Simulation summary

Calculations on R3m InGaZnO4 with 11.1% of the In atoms replaced by Ti (1.4×10²¹ cm⁻³) (crystal with Ga and Zn in separate layers, periodic array of neutral dopants, at the undoped r2SCAN lattice, no spin-orbit coupling) with TASK on r2SCAN geometries (remark: not checked against measurements; dopant states pin the Fermi level, so the carrier count is an estimate) yield a mean energy of the minority-spin Ti d level in the conduction band (above the valence band edge) of 5.68 eV, a bottom of the minority-spin Ti d level in the conduction band (above the valence band edge) of 4.82 eV, a top of the minority-spin Ti d level in the conduction band (above the valence band edge) of 7.39 eV, a fractional occupation of the conduction-band Ti d level in the minority spin channel of 0.0 % and a share on Ti of the minority-spin Ti d level in the conduction band of 60 %.